Calculated properties

Q: What does r2SCAN give for Nb15MoO41 (001) (No. 5) (outermost layer O, subsurface O and Nb)?
A: The work function φ is 8.5 eV.

Q: What does r2SCAN on a learned potential's paths give for O migration by the vacancy mechanism in LaLuO3 (Pnma) (charge: -2, path: the easiest)?
A: The E_mig is 0.52 eV.

Task: estimate the r2SCAN+rVV10 with HSE06 band edges result for a selenium self-interstitial (Se_i) in HgCd2Se3 (No. 9).
Answer: (+1/+2) double donor level above the valence band 0.21 eV, (+1/+2) double donor level below the conduction band 0.73 eV, (0/+1) donor level above the valence band 0.40 eV and donor ionization energy (0/+1) 0.54 eV

Task: estimate the r2SCAN with HSE06 band edges result for interstitial N in ZnWN2 (P63/mmc) (in equilibrium with the phases into which the crystal would decompose) (remark: further charges may be stable).
Answer: formation energy with the Fermi level at midgap 3.37 eV

Q: What does r2SCAN with HSE06 band edges give for a chlorine atom occupying an oxygen lattice site (ClO) in Y3ScO6 (No. 36) (8b (0.16 0.01 0.27), allowed μ_i giving the lowest defect E_form) (remark: further charges may be stable)?
A: The formation energy at the VBM for charge state +1 is -2.54 eV and the formation energy at the VBM for charge state 0 is 2.08 eV.

Task: estimate the r2SCAN result for a dilute Te solute in Zr3Se (Pnma) (remark: it replaces Se; with a chemical potential of -3.17 eV for the replaced atom).
Answer: heat of solution with respect to the pure elemental solute -2.04 eV

Task: estimate the r2SCAN result for antiperovskite Ti3AlC (100) (outermost layer Ti2C, subsurface TiAl).
Answer: work function φ 4.3 eV

Task: estimate the r2SCAN with HSE06 band edges result for a magnesium atom occupying a lanthanum lattice site (MgLa) in Ruddlesden-Popper SrLa2Al2O7 (No. 139) (remark: further charges may be stable).
Answer: acceptor ionization energy (-1/0) 0.77 eV and (-1/0) acceptor level below the conduction band 3.60 eV

Q: What does r2SCAN give for the (20-1) surface of (NH4)3Ga2(PO4)3 (C2/c) (ending in O over O, O and 3 H, from the bulk band edges)?
A: The VBM depth below vacuum is 7.7 eV.

Q: What does r2SCAN+rVV10 give for the (0001) surface of β-As2Te3 (R-3m) (ending in Te over As, from the bulk band edges)?
A: The electron affinity χ is 4.5 eV.

Q: What does r2SCAN give for Pt3B2 (01-12) (No. 167) (outermost layer Pt, subsurface B)?
A: The isotropic part of the surface stress tensor (positive for tension) is 3.3 N/m.

Task: estimate the r2SCAN result for a single strontium impurity atom in V3GeC (No. 63) (remark: it replaces Ge; with a chemical potential of -0.7 eV for the replaced atom).
Answer: heat of solution with respect to the pure elemental solute 4.90 eV

Task: estimate the r2SCAN result for Ba2Cu3O5 (011) (No. 71) (outermost layer O, subsurface Cu).
Answer: work function φ 5.7 eV

Q: What does r2SCAN give for CsSO3F (010) (No. 14) (outermost layer OF, subsurface Cs)?
A: The height of occupied surface states above the valence-band maximum (VBM) is 0.26 eV and the isotropic part of the surface stress tensor (positive for tension) is 0.3 N/m.

Task: estimate the HSE06 result for BaCa2(CO3)2F2 (100) (No. 63) (outermost layer CaO, subsurface 2 O, from the bulk band edges).
Answer: electron affinity χ -0.4 eV

Q: What does HSE06 give for columbite-type NiNb2O6 (100) (outermost layer half a layer of Ni, subsurface O, from the bulk band edges)?
A: The electron affinity χ is 2.4 eV.